Calculated properties

## Mo (molybdenum) (Im-3m, cubic), complex of two manganese atoms replacing two molybdenum atoms, 108-atom host supercell
PBEsol on rescaled r2SCAN geometries results
remark: not checked against measurements; the functionals find different magnetic states; only an order of magnitude, with no vibrational entropy
log₁₀ Keq for the pairing reaction X + Y ⇌ XY at 100 °C (dilute limit, concentrations normalized per host atom): 2.0
log₁₀ Keq for the pairing reaction X + Y ⇌ XY at 400 °C (dilute limit, concentrations normalized per host atom): 1.4